First-principles data

We ran transition-state theory on ωB97M(2)//ωB97M-V on the gas-phase reaction W(OtBu)5 → W(OH)(OtBu)4 + Me2C=CH2 (remark: not checked against measurements; the functionals disagree widely) and found that its log10 of the high-pressure rate constant in s⁻¹ (200 °C) is -5.5, its log10 of the high-pressure rate constant in s⁻¹ (300 °C) is -2.2 and its log10 of the high-pressure rate constant in s⁻¹ (400 °C) is 0.2.
We ran transition-state theory on ωB97M(2)//PBE0-D3(BJ) on the gas-phase reaction SnMe3(O2CH) → SnHMe3 + CO2 (remark: not checked against measurements) and found that its log10 of the high-pressure rate constant in s⁻¹ (200 °C) is -6.0, its log10 of the high-pressure rate constant in s⁻¹ (300 °C) is -2.6 and its log10 of the high-pressure rate constant in s⁻¹ (400 °C) is -0.3.